1. free-standing fluorite (Fm-3m) CeO2(100) slab with 7 cation layers, unpassivated: r²SCAN on r²SCAN+rVV10 geometries (remark: not checked against measurements) surface energy (mean of both faces) 1.68 J m-2, energy relative to the bulk cubic (fluorite, Fm-3m) phase 440.7 meV per cation, absolute difference in E_vac between the top and bottom surfaces 0.00 eV
2. amorphous Si3N4 film surface with NH2 and NH site densities of 4.3 and 4.3 nm⁻², respectively, bis(ethylcyclopentadienyl)ruthenium adsorbed on a full inhibitor layer of CF3COOH (bound by CF3COOH + NH2* → C2O2F3* + NH3; 3.4 per nm²), less one molecule per cell,, 1.16 nm² surface unit cell: transition-state theory on rev-vdW-DF2//r²SCAN+rVV10 (remark: not checked against measurements; one patch of a glass that a learned potential made; the slab has a lower form; with estimated vibrations) Arrhenius Ea for molecular desorption at 250 °C 0.63 eV, log10 of the rate constant for non-dissociative desorption in s⁻¹ at 150 °C 10.7, log10 of the rate constant for non-dissociative desorption in s⁻¹ at 250 °C 12.2